DFT results

hydrogenated amorphous silicon carbonitride (SiCN:H) with 39% H (modelled as Si36N22C28H54), reaction Si-C + NH3 → Si-NH2 + H-C of one molecule with one Si-C bond, at one 1.9 Å bond picked as typical, with the attacked Si bonded to 1 N and 3 C, and the leaving C to 1 H and 3 Si at angles of 104°, 110° and 121° to the bond, with the molecule beside it, before it reacts
functional: r2SCAN+rVV10
remark: the glass is a bond-switching model
distance from the attacked Si to the leaving C: 1.92 Å
distance from the attacked Si to the molecule's N: 2.10 Å
distance from the molecule's N to the transferred H: 1.02 Å
distance from the leaving C to the transferred H: 2.83 Å

hydrogenated amorphous silicon carbide (SiC:H) with 42% H (modelled as Si40C44H60), reaction Si-C + H2 → Si-H + H-C of one molecule with one Si-C bond, at one 1.97 Å bond picked for a low transition state, with the attacked Si bonded to 3 C and 1 Si, and the leaving C to 2 H and 2 Si at angles of 103°, 110° and 130° to the bond, in the product
functional: r2SCAN+rVV10
remark: the glass is a bond-switching model
distance from the attacked Si to the leaving C: 3.06 Å
distance from the attacked Si to the molecule's attacking H: 1.47 Å
distance from the molecule's attacking H to the transferred H: 2.37 Å
distance from the leaving C to the transferred H: 1.09 Å

organosilicate glass (SiCOH) with CH2 as a quarter of its bridges (modelled as Si32C16O48H32), reaction Si-C + HCl → Si-Cl + H-C of one molecule with one Si-C bond, at one 1.86 Å bond picked as typical, with the attacked Si bonded to 2 O and 2 C, and the leaving C to 2 H and 2 Si at angles of 107°, 110° and 115° to the bond, at the transition state
functional: r2SCAN+rVV10
remark: the glass is a bond-switching model
distance from the attacked Si to the leaving C: 2.42 Å
distance from the attacked Si to the molecule's Cl: 2.83 Å
distance from the molecule's Cl to the transferred H: 1.98 Å
distance from the leaving C to the transferred H: 1.15 Å

organosilicate glass (SiCOH) with two methyl groups to three Si (modelled as Si27C18O45H54), reaction Si-CH3 + HCl → Si-Cl + CH4 of one molecule with one Si-CH3 bond, at one 1.85 Å bond picked as typical, with the attacked Si bonded to 3 O and 1 C, and the leaving C to 3 H and 1 Si at angles of 108°, 112° and 113° to the bond, with the molecule beside it, before it reacts
functional: r2SCAN+rVV10
remark: the glass is a bond-switching model
distance from the attacked Si to the leaving C: 1.85 Å
distance from the attacked Si to the molecule's Cl: 3.73 Å
distance from the molecule's Cl to the transferred H: 1.31 Å
distance from the leaving C to the transferred H: 2.99 Å